Formula & Space group & Functional & Result & lab value \\
\hline
Ge$_2$ICl$_3$ & Cm & r²SCAN+rVV10 & D$_{calc}$ 3.21 g/cm3; atomization energy per atom 3.01 eV atom⁻¹ & - \\
NaPt$_2$In & I4/mmm & r²SCAN & D$_{calc}$ 13.01 g/cm3; energy above the convex hull of competing phases 103 meV/atom; atomization energy per atom 4.13 eV atom⁻¹; density of states at the Fermi level 0.27 per eV per atom & - \\
cubic KTaO$_3$ & - & r²SCAN & D$_{calc}$ 7.01 g/cm3; energy above the convex hull of competing phases -86 meV/atom; atomization energy per atom 6.39 eV atom⁻¹ & density 7.012 g/cm³ (cubic perovskite) \\
monoclinic RbMo2SbO8 & Cc & r²SCAN+rVV10 & D$_{calc}$ 5.19 g/cm3; energy above the convex hull of competing phases 14 meV/atom; atomization energy per atom 5.25 eV atom⁻¹ & - \\
BaZnBi$_2$ & I4/mmm & r²SCAN+rVV10 & D$_{calc}$ 8.16 g/cm3; energy above the convex hull of competing phases 1 meV/atom; atomization energy per atom 2.87 eV atom⁻¹; density of states at the Fermi level 0.14 per eV per atom & density 7.98 g/cm³ (SrZnBi2 type, single crystal, X-ray density, X-ray diffraction) \\
YCdGe & I4/mmm & r²SCAN & D$_{calc}$ 6.78 g/cm3; energy above the convex hull of competing phases 15 meV/atom; atomization energy per atom 3.69 eV atom⁻¹; density of states at the Fermi level 0.25 per eV per atom & - \\
Rb$_2$K$_2$I & P4/mmm & r²SCAN+rVV10 & D$_{calc}$ 1.84 g/cm3; energy above the convex hull of competing phases 18 meV/atom; atomization energy per atom 1.66 eV atom⁻¹; density of states at the Fermi level 0.48 per eV per atom & - \\
ScTaS4 & P2/m & r²SCAN & D$_{calc}$ 4.40 g/cm3 & - \\
Sr$_2$NI & R$\bar{3}$m & r²SCAN+rVV10 & D$_{calc}$ 4.94 g/cm3; energy above the convex hull of competing phases -82 meV/atom; atomization energy per atom 3.88 eV atom⁻¹ & - \\
NbSeS$_2$ & P$\bar{1}$ & r²SCAN+rVV10 & D$_{calc}$ 4.87 g/cm3; energy above the convex hull of competing phases 35 meV/atom; atomization energy per atom 4.79 eV atom⁻¹ & - \\
YBC & Cmcm & r²SCAN & D$_{calc}$ 4.76 g/cm3; energy above the convex hull of competing phases 55 meV/atom; atomization energy per atom 6.53 eV atom⁻¹; density of states at the Fermi level 0.19 per eV per atom & - \\
Zn$_3$ScGaO$_6$ & R3m & r²SCAN & D$_{calc}$ 5.35 g/cm3; energy above the convex hull of competing phases 24 meV/atom; atomization energy per atom 4.81 eV atom⁻¹ & - \\
KBa$_4$B$_3$P$_6$ & Im$\bar{3}$m & r²SCAN & D$_{calc}$ 3.13 g/cm3; energy above the convex hull of competing phases 122 meV/atom; atomization energy per atom 4.21 eV atom⁻¹ & - \\
YMgPS & P3m1 & r²SCAN & D$_{calc}$ 3.13 g/cm3; energy above the convex hull of competing phases 91 meV/atom; atomization energy per atom 4.73 eV atom⁻¹ & - \\
NaYHg$_2$ & Fm$\bar{3}$m & r²SCAN & D$_{calc}$ 8.91 g/cm3; energy above the convex hull of competing phases 25 meV/atom; atomization energy per atom 1.93 eV atom⁻¹; density of states at the Fermi level 0.63 per eV per atom & - \\
MgAs & Fm$\bar{3}$m & r²SCAN & D$_{calc}$ 3.99 g/cm3; atomization energy per atom 2.64 eV atom⁻¹; density of states at the Fermi level 0.689 per eV per atom & - \\